Computed values

Ca3HgF8 (Pm-3m, No. 221) by PET-MAD-S 1.6 (machine-learned potential) → direction-averaged lattice contribution to the thermal conductivity at 300 K 3.348 W m-1 K-1, average lattice thermal conductivity of the isotopically pure crystal at 300 K 3.356 W m-1 K-1
NbRhCu4 (F-43m, No. 216), external pressure of 3 GPa by r²SCAN-L → mean atomic volume 13 A^3/atom
BaAg2TiF8 (P2/m, No. 10), external pressure of 2 GPa by HSE06+BSE → E_b (lowest direct exciton) 1.336 eV, lowest dipole-allowed exciton energy 2.431 eV
HfTiAsP (P63mc, No. 186) by DFT (PBEsol) → C33 248.0 GPa, C44 139.7 GPa, Poisson's ratio (Hill) 0.239, isotropic aggregate V_P 5.690 km/s, polycrystalline shear wave velocity 3.333 km/s, Debye temperature from elastic constants 427.7 K
Na6AgAuO2 (P-6m2, No. 187) by DFT (PBEsol) → ΔH_f -0.6 eV per atom
Co6Zn3Si2Ge (Cmmm, No. 65) by rMS-RPBEl → average DOS within approximately ±0.4 eV of the Fermi level 0.562 states/eV per atom, energy of mixing ΔE_mix (reference states: Co2ZnSi and Co2ZnGe, both in space group P4/mmm) 9.888 meV/atom
PtZn2Ga (P63/mmc) by DFT (PBEsol) → theoretical bandgap 0.0 eV
PtAlSn (F-43m, No. 216) by DFT-LDA (remark: without LO-TO splitting) → highest phonon wavenumber at q = 0 (without LO–TO splitting) 229 cm-1
CsLiMnTe2 (I-4m2, No. 119), +1.6% isotropic strain within the (001) plane by LDA+U+SOC (remark: not the ground state) → net magnetization 1.0 μ_B/atom
V8Au (I4/mmm, No. 139), +2% isotropic strain within the (001) plane by r2SCAN meta-GGA (remark: without LO-TO splitting) → highest phonon wavenumber at q = 0 (without LO–TO splitting) 332 cm-1
Sn3Se2I2 (C2/m, No. 12), with the lattice vectors of Sn3S2I2 by r2SCAN meta-GGA → theoretical bandgap 0.6 eV
Mg6IrCu2 (P-3m1, No. 164) by HSE06 hybrid DFT → average DOS within approximately ±0.2 eV of the Fermi level 0.322 states/eV per atom
NaCuS (P63/mmc, No. 194) by PET-OMAD-S (machine-learned potential) → bulk modulus B 48 GPa
Y3InS6 (R3, No. 146) by r²SCANh → theoretical smallest valence-to-conduction band gap at the same k-point 3.118 eV
K2GaScO4 (P2/m, No. 10) by HSE06 hybrid DFT → theoretical bandgap 4.9 eV
W4Si3Ge (C2/m, No. 12) by r2SCAN meta-GGA → D_calc 12.44 g/cc, avg. NN distance r_NN 2.511 angstrom, a 11.81 angstrom, b lattice parameter 6.654 angstrom, c-axis length 3.144 angstrom, lattice parameter β (conventional cell) 105.4 degrees
YScCu2O2Se2 (P4mm, No. 99) by SevenNet-0+D3(BJ) (machine-learned potential) (remark: without LO-TO splitting) → highest phonon wavenumber at q = 0 (without LO–TO splitting) 509 cm-1
Cs3RbTe2 (P-4m2, No. 115), -1.5% isotropic strain within the (001) plane by r2SCAN meta-GGA → out-of-plane strain ε_⊥ for the (001) orientation 1.406 %
Sr2NbO4 (I4/mmm, No. 139), under uniaxial strain of +1% in the [110] direction by HSEsol (remark: without LO-TO splitting) → highest phonon wavenumber at q = 0 (without LO–TO splitting) 635 cm-1
K4CdAs2 (R-3m, No. 166), external pressure of 6 GPa by optB88-vdW (remark: doubtful) → harmonic mean of the directional hole effective masses 2.050 m_0
ZnS (P3m1, No. 156), -1.5% isotropic strain within the (10-10) plane by DD-r²SCANH → theoretical bandgap 4.0 eV; vs experiment: unstrained ZnS (phase not stated): band gap = 3.7 eV (298 K)
TaHf2W3 (P4/mmm, No. 123) by OFR2 → mean atomic volume 18 A^3/atom
Mg2Ge2PBiAs2 (C2, No. 5) by vdW-DF-cx (remark: doubtful: the gap is so narrow that the bands may be inverted) → harmonic mean of the directional hole effective masses 0.079 m_0
Zr2AgAl (P4/mmm, No. 123) by DFT (PBEsol) → mean atomic volume 19 A^3/atom
SnGeO4 (Pmmm, No. 47), under uniaxial strain of +3% in the [100] direction by rigid-ion Morse (force field) → E_strain 10.69 meV/atom, tension-positive uniaxial stress 10.48 GPa
Lu3S2 (R-3m, No. 166) by PET-OMat-S (machine-learned potential) → mean atomic volume 22 A^3/atom
MgY3C (Pm-3m, No. 221), with the lattice vectors of MgY3O by HSE06 hybrid DFT → theoretical bandgap 0.0 eV
Hg4S2SeTe (Cm, No. 8) by PBEsol+D3(BJ) → ΔH_f -0.2 eV per atom
Sr2HfS4 (Pbam, No. 55), under uniaxial strain of +0.5% in the [010] direction by DFT (PBEsol) (remark: without LO-TO splitting) → highest phonon wavenumber at q = 0 (without LO–TO splitting) 330 cm-1
I-Cu2WS4 (I-42m, No. 121) by r²SCAN+rVV10 → ΔH_f -0.6 eV per atom
In5PAs4 (I-4m2), +2.4% biaxial strain in the (001) plane by HSE06 hybrid DFT → theoretical smallest valence-to-conduction band gap at the same k-point 0.235 eV
MgAl4As4Se (R3m, No. 160) by PET-OMAD-S+D3(BJ) (machine-learned potential) → mean atomic volume 23 A^3/atom